Crystal & Space group & Case & Method & Remark & Work function Φ [eV] \\
\hline
(0 0 1)-oriented Nb$_{3}$Al$_{2}$C surface & P4$_{1}$32 & 3.5 Å film & r2SCAN+rVV10 & doubtful & 3.93 \\
SrInP & - & (100)-oriented slab, about 7 Å thick (on the ordered crystal's own axes), with Ba for the outermost Sr & WC & - & 3.10 \\
RhCo & - & (110)-oriented slab, about 9 Å thick ({100} on the underlying cubic axes) & PBEsol & - & 4.94 \\
(1 0 1)-oriented EuFe$_{2}$Si$_{2}$ surface & I4/mmm & 3.6 Å film & HSE06 & - & 4.98 \\
(1 1 0)-oriented TiHfNbC$_{3}$ surface & I4mm & 8.9 Å film & r2SCAN & - & 3.83 \\
RuTlOCl$_{4}$ & - & Se substitutional on Cl (SeCl) in a sheet, 1 in 16 & HSE06 & doubtful & 6.88 \\
BaInP & - & (100)-oriented slab, about 8 Å thick (on the ordered crystal's own axes), with Ca for the outermost Ba & PBEsol & doubtful & 3.95 \\
(1 0 0)-oriented Np$_{2}$Ni$_{2}$In surface & P4/mbm & 7.0 Å film & PBEsol & not the ground state & 3.21 \\
(1 0 1)-oriented Zr$_{8}$Au surface & I4/mmm & 11.6 Å film & PBEsol & - & 3.57 \\
(11$\bar{2}$0)-oriented La$_{3}$GeS$_{2}$ surface & P$\bar{3}$m1 & 6.4 Å film & LDA & - & 3.11 \\
CaRh2Ge2 & P4/nmm & (100) surface, 6.3 Å film & r2SCAN & - & 3.92 \\
RuB & P-6m2 & (11-20) surface, 7.1 Å film & r2SCAN & - & 4.27 \\